| compound | symmetry | system | method | remark | change in work of separation per C solute atom vs. the undoped crystal, without surface relaxation [eV] | maximum traction under rigid separation (estimated at the r2SCAN peak-traction opening) [GPa] | relative change in cohesive strength vs. the pure crystal (estimated at the r2SCAN peak-stress separation) [%] |
|---|---|---|---|---|---|---|---|
| tantalum nitride (TaN) | P-6m2 | cleavage through a sheet of interstitial C in the (10-10) plane, WC-type structure, 2.95 C per nm² or 1 per 4 primitive cells of the plane, neutral cell, cut between atomic planes 1.70 Å apart, with N outermost on one side and Ta on the other | PBEsol on rescaled r²SCAN geometries | not checked against measurements; may be of another magnetic state | -2.67 | 59.9 | -4.9 |